Computed values

When neutral Bi on the Al site (site 2 of 2) in LaBiAl2O6 in R3, #146 (40-atom simulation cell, with respect to the elemental phases) is calculated with r²SCAN, the defect formation enthalpy ΔH_f is 9.84 eV. We ran GAM on a neutral Ti-on-Co antisite (next to 5 Co, 1 Ni and 7 Ti) in Ti5Co6Ni in C2/m (24-atom cell, from the pure elements) (remark: doubtful: it includes the strain energy of another functional's geometry) and found that its defect formation enthalpy ΔH_f is 1.28 eV. We ran BEEF-vdW on a neutral Mg-on-Ca antisite in CaMgIn in P31m (27-atom cell, from the pure elements) (remark: doubtful: it includes the strain energy of another functional's geometry) and found that its defect formation enthalpy ΔH_f is 0.80 eV. When the neutral point defect v_O (2-fold site) in FeBiO4 in I41md (36-atom supercell, referenced to the pure elements) is calculated with r²SCAN (remark: doubtful: the cells may be in different spin or electronic states, so their differences needn't come from the stated change), the defect formation enthalpy ΔH_f is 0.48 eV. When the neutral point defect v_Te (site 3 of 9) in BiIn3Sb2Te9 in P1 (30-atom supercell, referenced to the pure elements) is calculated with LDA (remark: doubtful: it includes the strain energy of another functional's geometry), the defect formation enthalpy ΔH_f is 1.51 eV. We ran PET-OMat-S (machine-learned potential) on the neutral point defect v_C (site 3 of 8) in TaSiC2 in R3m (48-atom supercell, referenced to the pure elements) and found that its defect formation enthalpy ΔH_f is 2.32 eV. We ran r²SCAN on the neutral point defect Ta_Fe in Ta3Fe in Pm-3n (in the iron-rich limit, using a cell of 32 atoms) and found that its defect formation enthalpy ΔH_f is 0.36 eV. We ran HSE06 on the neutral point defect v_Ni in BaIrNiAs2 in I-4m2 (25-atom supercell, referenced to the pure elements) (remark: doubtful: it includes the strain energy of another functional's geometry) and found that its defect formation enthalpy ΔH_f is 0.60 eV. When a neutral Pt vacancy (site 1 of 3) in Pt3SnSeS7 in Cm (24-atom cell, from the pure elements) is calculated with rVV10 (remark: doubtful: it relaxed to a cell whose proportions differ from the given one's by over 8%), the defect formation enthalpy ΔH_f is 3.49 eV. We ran MACE-MPA-0 (machine-learned potential) on the neutral point defect O_i in barium bismuth oxyborate in C2/m (42-atom supercell, referenced to the pure elements) and found that its defect formation enthalpy ΔH_f is 0.40 eV. When the neutral point defect H_i in Au2Al in I41/amd (in the gold-rich limit, using a cell of 30 atoms) is calculated with PBEsol, the defect formation enthalpy ΔH_f is 0.70 eV. We ran PET-OMAD-S (machine-learned potential) on the neutral point defect H_i in BaCaZnIn in F-43m (32-atom supercell, referenced to the pure elements) (remark: doubtful) and found that its defect formation enthalpy ΔH_f is -0.28 eV.